Task: estimate the RPBE ΔSCF on r²SCAN+rVV10 geometries result for a surface Ti atom (bonded to 5 N, and to Cl of the adsorbate; 0.1 Å below the adsorbate-free surface's top heavy atom; one of 2 alike) beside reacted SiMe2Cl2 (split into C2H6ClSi (on Ti) and Cl (on Ti)) on bare TiN(100) (coverage 0.86 per nm²) (remark: its lab check passed, but had no case like this; its calibration, in a metal, may not carry over; other products may be lower).
Answer: Ti 2p3/2 core-level binding energy relative to E_F (calibrated against one experimental peak) 454.95 eV